DFT results

| crystal | symmetry | method | result |
|---|---|---|---|
| Cs2AgU3S8 | Cm | r2SCAN+rVV10 | V/N 32 Å³/atom |
| Nb2IrTe6 | C2/m | r2SCAN+rVV10 | imaginary dielectric function ε_2 (interband only) at 3 eV 13; imaginary dielectric function ε_2 (interband only) at 5 eV 9.8 |
| CdInSbSe | R3m | HSE06 hybrid DFT | calculated E_g^dir 0.44 eV; calculated electronic band gap E_g with SOC included 0.18 eV; calculated minimum direct band gap with spin-orbit coupling 0.18 eV |
| TlAcMnSe3 | P2_1/m | r2SCAN+rVV10 | EFG tensor eigenvalue V_zz for Tl 4.82 ×10²¹ V/m²; quadrupole asymmetry parameter for thallium 0.60; EFG tensor eigenvalue V_zz for Mn 2.64 ×10²¹ V/m²; quadrupole asymmetry parameter for manganese 0.91; Mn quadrupolar coupling constant C_Q (absolute value) 21.0 MHz; highest-frequency Mn NQR line 5.64 MHz |
| G-phase Zr6Co16Si7 | - | r2SCAN meta-GGA | elastic shear modulus 119 GPa; Young's modulus E 297 GPa; Poisson's ratio ν 0.25; mass per unit volume 7.61 g/cm³; bulk modulus under hydrostatic loading 194 GPa; universal elastic anisotropy index 0.04 |
| Sr2Ca2CoFe3O12 | Pm | r2SCAN+U | Co magnetic moment 2.47 Bohr magnetons |
| ZrIrPdIn | F-43m | r2SCAN meta-GGA | imaginary dielectric function ε_2 (interband only) at 3 eV 17; imaginary dielectric function ε_2 (interband only) at 5 eV 12 |
| Sr2Ag3Ge | Pmm2 | r2SCAN meta-GGA | R at λ = 450 nm 54 %; R at λ = 550 nm 50 %; R at λ = 633 nm 43 %; R at λ = 650 nm 43 % |
| SmNbO4 | C2/c | r2SCAN meta-GGA | valence-band hole effective mass at an angle of 10° to the reciprocal axis c* 1.3 mₑ; m* of holes at 10° from the a-axis 2.0 mₑ; m_h* along b 6.9 mₑ |
| Li2BeGeO4 | I-4 | r2SCAN meta-GGA | first-neighbor distance r(Be–O) 1.65 angstrom; first-neighbor distance r(Ge–O) 1.76 angstrom; first-neighbor distance r(Li–O) 1.96 angstrom |
| Cs3EuSb2O6 | P-3m1 | r2SCAN meta-GGA | first-neighbor distance r(Sb–O) 1.94 angstrom; first-neighbor distance r(Eu–O) 2.35 angstrom; first-neighbor distance r(Cs–O) 3.17 angstrom |
| GaPuF6 | Fm-3m | r2SCAN+U | EFG tensor eigenvalue V_zz for Ga -0.99 ×10²¹ V/m²; quadrupole asymmetry parameter for gallium 0.00; Ga quadrupolar coupling constant C_Q (absolute value) 4.09 MHz; highest-frequency Ga NQR line 2.04 MHz; EFG tensor eigenvalue V_zz for F 10.6 ×10²¹ V/m²; quadrupole asymmetry parameter for fluorine 0.01 |